InEt3 adsorbed on bare Cu(111), coverage 0.67 per nm², intact by r2SCAN+rVV10 (remark: at best metastable, as a reacted form is lower in r2SCAN+rVV10) => shortest bond from adsorbate In to surface Cu 2.78 Å, largest change in In-C bond length on adsorption 0.060 Å, largest change in C-H bond length on adsorption 0.011 Å